DFT results

compound & symmetry & system & functional & result \\
\hline
Sn2TaO6 & Pnna & - & r2SCAN+rVV10 & calculated band-gap energy 1.52 eV \\
ZrSi$_6$ & C2/m, #12 & - & r2SCAN & ΔH$_f$ -0.07 eV/atom \\
Ba2RuNbO6 & I41/amd & double counting: following, bands: pbesol, kelvin: 600 & PBEsol+DMFT at 600 K & magnetic-ion contribution to the states at the poorer edge of the DMFT gap (0 if there is no gap or a wide band sets it) 0.00 % \\
HfSnWSe6 & P-31m & - & r2SCAN+rVV10 & mass density 7.09 g cm⁻³; energy relative to the most stable decomposition products 183 meV/atom; crystal binding energy relative to isolated atoms 4.55 eV/atom; density of states at the Fermi level 0.28 per eV per atom \\
NaLiLu$_2$N$_8$O$_{24}$ & P1, #1 & (001) slab & r2SCAN & surface formation energy 0.21 J/m² \\
Cr$_4$Mg$_2$ScLiSi$_4$ & P4mm, #99 & - & r2SCAN & mean atomic volume 16.6 A^3/atom \\
ferberite (iron(II) tungstate) & - & gap: HSE06, wavelength: 589, thickness: 500 & r2SCAN+U & calculated Kane energy E$_P$ of the lowest direct interband transition 0.00 eV \\
MoNb$_3$O$_8$ & Cm, #8 & - & r2SCAN+U & compression modulus 166 GPa \\
SrI$_2$Br$_4$ & I4$_1$/a, #88 & - & r2SCAN+rVV10 & mean atomic volume 35.3 A^3/atom \\
CaCuSn & P63/mmc & - & r2SCAN & mean atomic volume 22.6 A^3/atom \\
Eu3Cu2Se4 & C2/m & - & r2SCAN & maximum atomic magnetic moment μ$_{max}$ 6.84 μB; saturation magnetization 1.10 T; magnitude of the spin polarization at the Fermi level 99 %; energy by which FM order is favored over the best competing order 7 meV per magnetic atom \\
stannous oxide & P2$_1$/c, #14 & - & r2SCAN+rVV10 & magnetic moment per atom 0.00 μB/atom \\
CoBa$_4$S$_5$ & Pmc2$_1$, #26 & - & r2SCAN & magnetic moment per atom 0.00 μB/atom \\
PdScB & Fmmm, #69 & - & r2SCAN & mean atomic volume 13.3 A^3/atom \\
Ge$_3$MoO$_9$ & P1, #1 & - & r2SCAN & compression modulus 76 GPa \\
Be$_2$Zn$_2$MgTe$_5$ & Pc, #7 & - & r2SCAN+rVV10 & mass density 5.06 g cm⁻³; energy relative to the most stable decomposition products 25 meV/atom; crystal binding energy relative to isolated atoms 3.13 eV/atom \\